Computed values

Within r2SCAN, Hf₂Pd in I4/mmm is found to have a ρλ product along the least favorable axis of 12.2 ×10⁻¹⁶ Ω m².
Within r2SCAN, K₃VMo₃O₁₃·2H₂O in C2/m is found to have a formation energy per atom of -2.0 eV/atom.